DFT results

Formula  Space group  System  Theory  Remark  Result
CaMn2NP  Cmcm  -  AM05  -  density of states within about 0.4 eV of the Fermi level 0.702 states/eV per atom; spin polarisation near the Fermi level -16.34 %; largest spin moment on one atom 0.986 μB
Ca2MgIn3Zn6  I4mm  -  r2SCAN  doubtful: the cell and its end members may not have kept one structure  energy of mixing from CaMg2Zn3 and CaIn2Zn3 in the P4/mmm structure 2.789 meV/atom
NiSnSb  F-43m  -  BLYP  -  density of states within about 0.2 eV of the Fermi level 0.684 states/eV per atom; mean Fermi velocity 6.304 10⁵ m/s
Te4Sb3AsI4  Cm  -  LDA  -  volume 33.5 Å³/atom
ScCo3Al2  P4/mmm  -  PBEsol  -  lowest optical phonon at the zone centre (negative if imaginary) 146.3 cm⁻¹
BaMgPd2Zn2  P-3m1  -  r2SCAN-L  -  energy of formation -0.53 eV/atom
Ir3CuAl4  P4/mmm  keeping the Co3CuAl4 lattice  HSE06  -  density of states within about 0.2 eV of the Fermi level 0.149 states/eV per atom
HfRuAl2  F-43m  -  PBEsol  -  lowest optical phonon at the zone centre (negative if imaginary) 151.3 cm⁻¹